Simulation summary

Within HSE06 hybrid DFT, the N_{Te} defect in ordered Cd0.8Zn0.2Te (R3m) (position 3a, x/a = 0, y/b = 0, z/c = 0.95) is found to have a trap level Et − Ev (0/-1) of 0.06 eV and a trap depth Ec − Et (0/-1) of 1.51 eV.